| compound | case | method | remark | result |
|---|---|---|---|---|
| clean (110) face of InAs | reaction GaCH3(g) → GaCH3* (adsorption of a growth species), surface supercell of 1.57 nm² | r2SCAN+rVV10 | not checked against measurements | adsorption energy Ead (more negative means stronger binding) -1.72 eV |
| atomic B on the Si/Ti-terminated C54-TiSi2(131) surface | axes a < b < c, 1.4 B atoms/nm², most stable site | rev-vdW-DF2 | this method missed its lab check on pure metals | adsorption energy for BH3(g) + * → B* + 3/2 H2(g) (negative if exothermic) -0.82 eV |
| one He atom on free-standing monolayer 1H-MoS2 with a hole of one ring (three Mo and three S columns) | - | HSE06-D3(BJ) on r2SCAN+rVV10 geometries | r2SCAN+rVV10 missed its lab check on the few such cases measured; the empty sheet may be in a higher spin state | physisorption energy E_phys (negative if exothermic) -0.019 eV |
| surface-bound Cl atom on a slab of CoAl(110) with Al and Co in the top layer | 1.5 Cl/nm², most stable site | BEEF-vdW on rescaled rev-vdW-DF2 geometries | the same calculation in rev-vdW-DF2 missed its lab check on pure metals | reaction energy of HCl(g) → Cl* + ½ H2(g), negative if exothermic -1.32 eV |
| surface-bound Cl atom on a slab of RuAl(110) with Al and Ru in the top layer | 1.3 Cl/nm², most stable site | rev-vdW-DF2 | this method missed its lab check on pure metals | reaction energy of HCl(g) → Cl* + ½ H2(g), negative if exothermic -1.47 eV |
| single N2 molecule + free-standing graphene with an N-substituted divacancy (4 rim atoms replaced by N) | - | RPBE-D3(0) on r2SCAN+rVV10 geometries | r2SCAN+rVV10 missed its lab check on the few such cases measured | physisorption energy E_phys (negative if exothermic) -0.143 eV |
| clean (110) face of AlSb | reaction As4(g) → As4* (adsorption of a growth species), surface supercell of 1.61 nm² | rev-vdW-DF2//r2SCAN+rVV10 | not checked against measurements | adsorption energy Ead (more negative means stronger binding) -0.89 eV |
| N adsorbed on Si-terminated PtSi(011) | a, b, c labelled so that b < a < c, 1.3 N atoms per square nanometre, lowest-energy site | RPBE on rescaled rev-vdW-DF2 geometries | the same calculation in rev-vdW-DF2 missed its lab check on pure metals; metastable, as a structure with a displaced host atom lies lower | adsorption energy for NH3(g) + * → N* + 3/2 H2(g) (negative if exothermic) 2.52 eV |
| atomic H on the Si/Ti-terminated Ti5Si3(0001) surface | 2.1 H atoms/nm², most stable site | RPBE on rescaled rev-vdW-DF2 geometries | the same calculation in rev-vdW-DF2 missed its lab check on pure metals | H binding energy on the surface relative to half a gas-phase H2 molecule (negative if exothermic) -1.17 eV |
| adsorbed S on the (111) surface of ferromagnetic Ni | 2.1 S/nm², most stable site | rev-vdW-DF2 | this method missed its lab check on pure metals | binding energy of S on the surface with respect to gaseous H2S − H2 (negative when exothermic) -2.12 eV |
| AlAs(110) (clean surface) | reaction GaCl(g) → GaCl* (adsorption of a growth species), simulation cell of area 1.36 nm² | RPBE//r2SCAN+rVV10 | not checked against measurements | energy of adsorption (negative = bound) -0.84 eV |
| atomic B on the Rh(110) surface | 1.6 B atoms/nm², most stable site | BEEF-vdW on rescaled rev-vdW-DF2 geometries | the same calculation in rev-vdW-DF2 missed its lab check on pure metals | adsorption energy for BH3(g) + * → B* + 3/2 H2(g) (negative if exothermic) -1.54 eV |
| H-covered AlN(0001) | reaction GaH(g) → GaH* (adsorption of a growth species), H on three top atoms in four, 1.00 nm² cell | r2SCAN+rVV10 | not checked against measurements | adsorption energy Ead (more negative means stronger binding) -2.95 eV |
| Si adatom on the stepped Mo(321) surface | 1.8 Si/nm², most stable site | RPBE on rescaled rev-vdW-DF2 geometries | the same calculation in rev-vdW-DF2 missed its lab check on pure metals | adsorption energy of Si referenced to solid Si, negative if exothermic -1.48 eV |
| P adsorbed on Si-terminated NbSi2(10-12) | 1.0 P/nm², most stable site | BEEF-vdW on rescaled rev-vdW-DF2 geometries | the same calculation in rev-vdW-DF2 missed its lab check on pure metals | adsorption energy for PH3(g) + * → P* + 3/2 H2(g) (negative if exothermic) -1.38 eV |
| adsorbed C on the (0001) surface of ferromagnetic Co | 2.1 C/nm², most stable site | RPBE on rescaled rev-vdW-DF2 geometries | the same calculation in rev-vdW-DF2 missed its lab check on pure metals | C adsorption energy relative to gas-phase CH4 − 2 H2 (negative = exothermic) 2.27 eV |
| one He atom on free-standing graphene with a 16-atom hole (four rings, fused as in pyrene) whose 10 rim atoms are replaced by O | - | HSE06-D3(BJ) on r2SCAN+rVV10 geometries | r2SCAN+rVV10 missed its lab check on the few such cases measured | physisorption energy E_phys (negative if exothermic) -0.015 eV |
| atomic Cl on the TiN(100) surface | 1.4 Cl atoms/nm², most stable site | r2SCAN+rVV10 on rescaled rev-vdW-DF2 geometries | the same calculation in rev-vdW-DF2 missed its lab check on pure metals | reaction energy of HCl(g) → Cl* + ½ H2(g), negative if exothermic -1.83 eV |